Simulation summary

## gaseous Sn(OH)(dmamp), name: (1-dimethylamino-2-methyl-2-propoxo)(hydroxo)tin
binary-encounter-Bethe (BEB) theory on Hartree-Fock orbitals with an ωB97M-V threshold results
remark: this method missed its lab check
maximum total electron-impact ionization cross section: 24.2 Å²

## gaseous Zr(NH2)3, name: triamidozirconium
binary-encounter-Bethe (BEB) theory on G0W0 levels//ωB97X-D3(BJ) results
remark: not checked against measurements
maximum total electron-impact ionization cross section: 14.9 Å²
energy of the electron-impact ionisation cross-section maximum: 70 eV

## gaseous InMe2(iPr-amd), name: (N,N'-diisopropylacetamidinato)dimethylindium
binary-encounter-Bethe (BEB) theory on G0W0 levels//ωB97X-D3(BJ) results
remark: this method missed its lab check
maximum total electron-impact ionization cross section: 38.9 Å²

## gaseous In(OMe), name: methoxoindium
binary-encounter-Bethe (BEB) theory on Hartree-Fock orbitals with an ωB97M-V threshold results
remark: this method missed its lab check
maximum total electron-impact ionization cross section: 8.80 Å²